DFT results

| compound | symmetry | case | theory | result |
|---|---|---|---|---|
| MgAg₂GeS₄ | P-42m | in the unit cell of MgAg₂SnS₄ | r2SCAN | mean distance to the closest neighbouring atom 2.384 Å; average distance from the Ge site to its 4 nearest neighbors 2.266 Å |
| CaMgSe₂ | R-3m | in the unit cell of CaMgS₂ | r2SCAN | mean distance to the closest neighbouring atom 2.689 Å; average distance from the Se site to its 6 nearest neighbors 2.728 Å |